DFT results

formula & space group & functional & remark & formation energy [eV per atom] & measured \\
\hline
GaAlAsSb & #25 & DFT (LDA) & - & -0.2 & - \\
In6AlGaP8 & #38 & DFT-PBE & - & 0.0 & - \\
BaRh2B2 & #139 & MS2 & doubtful: it includes the strain energy of another functional's geometry & -0.4 & - \\
Cs4Fe3NiF12 & Im-3m & PBE+U & - & -2.7 & - \\
Fe3Co5 & #25 & DFT-PBE & - & 0.0 & - \\
Ir2RhCoAl4 & P4/mmm & DFT-PBE & - & -0.9 & - \\
Ta3Ga & #223 & DFT-r2SCAN & - & -0.1 & - \\
Na2SiO3 & #36 & DFT-r2SCAN & - & -2.6 & formation enthalpy = -363 kcal/mol (298 K) \\